DFT results

Mn diffusion along the Σ9 (221)[1-10] symmetric tilt grain boundary in fcc Cu by r²SCAN (remark: this method missed its lab check; may depend on the cell's width) => E_m^[1-10] (Mn interstitial/interstitialcy) 0.52 eV, E_m^[11-4] (Mn interstitial/interstitialcy) 0.89 eV
Mn diffusion along the coincidence interface of Cu(111) with Ti-terminated TiN(111), matched at 4:3 surface cells, rotated by 30°, TiN strained by -2.4% and -2.4% by GGA-PBEsol (remark: the same calculation in r2SCAN missed its lab check; an idealized interface; may depend on the cell's width) => E_m^[-101] (Mn interstitial/interstitialcy) 0.70 eV, E_m^[1-21] (Mn interstitial/interstitialcy) 0.70 eV